DFT results

formula & space group & theory & remark & D(E) averaged from about 0.2 eV below to about 0.2 eV above E_F [states/eV per atom] \\
\hline
As₂SSc₃ & Immm & DFT-PBEsol & doubtful: the average over energy may be far from the value at the Fermi level itself, and can even change the other way & 0.293 \\